Simulation summary

At the r2SCAN+rVV10 level, KNbO2 in P63/mmc, No. 194 shows a ρ of 5.45 g cm⁻³, a ΔE vs. competing phases of -7 meV/atom and an atomization energy per atom of 5.74 eV atom⁻¹.
According to r2SCAN+rVV10, skutterudite Sn3Ir2Te3 in R-3 has an average volume per atom of 26 Å³/atom.
According to DFT-r2SCAN, Hf2B3 in Cmcm, No. 63 has an E_form of -1.0 eV atom⁻¹.
According to DFT-HSE06, Tl2Ge2O7 in C2/m, No. 12 has a theoretical min. direct gap of 2.30 eV.
At the DFT-r2SCAN level, the (001) surface of Li2BaO2 in P4/mbm (remark: the crystal distorts in a learned potential) shows an ionisation potential from a semi-local functional of 2.58 eV and an electron affinity (semilocal DFT) of -0.29 eV.
According to r2SCAN+U, Ni37Os2O40 in P-1, No. 2 has a G-modulus of 94 GPa and an elastic modulus (E) of 245 GPa.
According to r2SCAN+D4, Li6Ir7Te14 in P-3m1, No. 164 has a ρ of 8.99 g cm⁻³, a ΔE vs. competing phases of 44 meV/atom and an electronic DOS g(E_F) of 0.10 per eV per atom.
According to r2SCAN+rVV10, palladium dioxide in C2/m, No. 12 has a ρ of 6.94 g cm⁻³, a ΔE vs. competing phases of 27 meV/atom and an atomization energy per atom of 3.86 eV atom⁻¹. In the lab, PdO2 (rutile, P42/mnm) shows a density of 7.44 g/cm³ (powder, pycnometric).
At the r2SCAN+rVV10 level, NiPtAl2 in Fm-3m, No. 225 shows a total magnetic moment per atom of 0.0 Bohr magnetons per atom.
According to DFT-r2SCAN, TaNbN2 in Pmm2, No. 25 has an average volume per atom of 11 Å³/atom.
At the SCAN level, Tl2Mg12Cd4InAlSe18 in Pm, No. 6 shows a theoretical band gap of 1.6 eV.
According to DFT-r2SCAN, the (001) surface of Y3Ni8Ge8 in I4/mmm (remark: on (001), O next to Ge, H to Ni) has a dissociative adsorption barrier of gas-phase H2O (r2SCAN) of 0.86 eV, a ΔE‡_diss(H2O*, r²SCAN) of 1.01 eV, a r2SCAN TS energy for H2O dissociation relative to the gas-phase molecule and clean surface of 0.86 eV and a r²SCAN co-adsorption energy of adjacent H2O fragments of 0.05 eV.
At the DFT-r2SCAN level, the (001) surface of CsSc4SnO2Te2 in Amm2 shows a surface formation energy of 0.1 J/m².
At the r2SCAN+rVV10 level, Pb2AcBr2F5 in P4/nmm, No. 129 shows a total magnetic moment per atom of 0.0 Bohr magnetons per atom.
At the DFT-r2SCAN level, the (100) surface of TaSbO5 in P2/c shows a surface formation energy of 1.0 J/m².
At the DFT-r2SCAN level, the (1 1 0) surface of Li11Nb3WO15(O2) in Cm, No. 8 shows a surface formation energy of 0.8 J/m².
According to DFT-HSE06, Bi3IrO6 in Ia-3, No. 206 has a theoretical band gap of 1.3 eV.
According to an optimally tuned hybrid with spin-orbit coupling, calcium pyroarsenate in P41212, No. 92 has a theoretical band gap of 7.0 eV.
At the r2SCAN+rVV10 level, TiTaCo2SiP in P-4m2 shows a theoretical min. direct gap of 1.66 eV.
According to DFT-r2SCAN, Y9ON6F5 in Cm has an average volume per atom of 14 Å³/atom.
According to r2SCAN+D4, YCuI4 in P4/nbm, No. 125 has an average volume per atom of 34 Å³/atom.
At the DFT-r2SCAN level, a neutral C vacancy in HfZrC in Imma shows a total magnetic moment change ΔM upon vacancy formation of 0.00 μ_B.
According to DFT-HSE06, β-Si3N4 in P63/m has a theoretical min. direct gap of 6.03 eV, a ρ of 3.21 g cm⁻³ and a ΔE vs. competing phases of -511 meV/atom. Measurements on Si3N4 (P63/m) find a density of 3.2 g/cm³ (ceramic, hot-pressed, >95% Si3N4). Measurements on Si3N4 (c (cubic), Fd-3m) find a band gap of 4.8 eV.
According to r2SCAN+rVV10, BaCaSb in I4/mmm, No. 139 has a ρ of 4.44 g cm⁻³, an atomization energy per atom of 3.56 eV atom⁻¹ and an electronic DOS g(E_F) of 0.206 per eV per atom.